Simulation summary

Compound, System, Method, Remark, Result
"rearranged form of amorphous HfO2 with F, then modified (added HF: 1.7 per nm²)", "recoil ejection of HfF5 from the surface, kick along the outward normal to the group HfF5 as a whole with ligands that it shared with its neighbours, which has 1 Hf-O and 4 F-Hf bonds to the surface and whose Hf lies 1.84 Å below the highest atom, 1.19 nm² cell at 0 K, one trajectory after a recoil of 10.25 eV, the departing fragment being the kicked atoms with any ligands that hung on them, less any that have broken away", r²SCAN molecular dynamics, "may be off, as the trajectory didn't conserve energy well; a learned potential made the glass", magnetic moment within the departing fragment's atomic spheres (at 221.8 fs) 0.00 μB; magnetic moment within the departing fragment's atomic spheres (at 283.3 fs) 0.00 μB; magnetic moment within the departing fragment's atomic spheres (at 355.3 fs) 0.00 μB
"initially bare Mo(110), then modified (added H: 14.3 per nm²)", "recoil ejection of MoH from the surface, kick along the outward normal to the group MoH as a whole with ligands that it shared with its neighbours, which has 10 Mo-Mo, 2 Mo-H and 2 H-Mo bonds to the surface and whose Mo lies 1.08 Å below the highest atom, 0.84 nm² cell at 0 K, one trajectory after a recoil of 8.426 eV, the departing fragment being the kicked atoms with any ligands that hung on them, less any that have broken away", r²SCAN molecular dynamics, -, magnetic moment within the departing fragment's atomic spheres (at 13.99 fs) 0.00 μB; magnetic moment within the departing fragment's atomic spheres (at 27.19 fs) 2.09 μB; magnetic moment within the departing fragment's atomic spheres (at 42 fs) 2.68 μB; magnetic moment within the departing fragment's atomic spheres (at 60.69 fs) 3.55 μB; magnetic moment within the departing fragment's atomic spheres (at 80.46 fs) 3.82 μB; magnetic moment within the departing fragment's atomic spheres (at 109.06 fs) 4.24 μB
F/Al(100) at a coverage of 3.1 atoms/nm², "recoil ejection of AlF from the surface, kick along the outward normal to the group AlF as a whole, which has 3 Al-F bonds to the surface and whose Al lies 1.62 Å below the highest atom, 1.27 nm² cell at 0 K, one trajectory after a recoil of 8.665 eV, the departing fragment being the kicked atoms with any ligands that hung on them, less any that have broken away", r²SCAN molecular dynamics, -, magnetic moment within the departing fragment's atomic spheres (at 8.83 fs) 0.00 μB; magnetic moment within the departing fragment's atomic spheres (at 20.6 fs) 0.00 μB; magnetic moment within the departing fragment's atomic spheres (at 35.71 fs) 0.25 μB; magnetic moment within the departing fragment's atomic spheres (at 182.38 fs) 0.00 μB; magnetic moment within the departing fragment's atomic spheres (at 199.02 fs) 0.00 μB; magnetic moment within the departing fragment's atomic spheres (at 335.87 fs) 0.00 μB
"fluorinated (0001) surface of α-Al2O3, with 5.1 terminal and 5.1 bridging F per nm²", "recoil ejection of AlF from the surface, kick along the outward normal to the group AlF as a whole with ligands that it shared with its neighbours, which has 5 Al-O and 2 F-Al bonds to the surface and whose Al lies 3.24 Å below the highest atom, 1.37 nm² cell at 0 K, one trajectory after a recoil of 33.07 eV, the departing fragment being the kicked atoms with any ligands that hung on them, less any that have broken away", r²SCAN molecular dynamics, -, magnetic moment within the departing fragment's atomic spheres (at 4.61 fs) 0.00 μB; magnetic moment within the departing fragment's atomic spheres (at 9.43 fs) 0.00 μB; magnetic moment within the departing fragment's atomic spheres (at 13.72 fs) 0.00 μB; magnetic moment within the departing fragment's atomic spheres (at 19.09 fs) 0.00 μB; magnetic moment within the departing fragment's atomic spheres (at 24.79 fs) 0.00 μB; magnetic moment within the departing fragment's atomic spheres (at 31.21 fs) 0.00 μB